Computed values

Within DFT-r2SCAN, MgZr4Rh5 in P4/mmm is found to have an ε_2^inter(0.5 eV) of 61, an ε_2^inter(0.75 eV) of 46, an ε_2^inter(1 eV) of 30, an ε_2^inter(1.25 eV) of 22, an ε_2^inter(1.5 eV) of 17 and an ε_2^inter(2 eV) of 12.

V₆Mo₅Ir in Immm was studied in DFT-r2SCAN, where its ε_2^inter(0.5 eV) equals 104, its ε_2^inter(0.75 eV) equals 52, its ε_2^inter(1 eV) equals 47, its ε_2^inter(1.25 eV) equals 41, its ε_2^inter(1.5 eV) equals 34 and its ε_2^inter(2 eV) equals 30.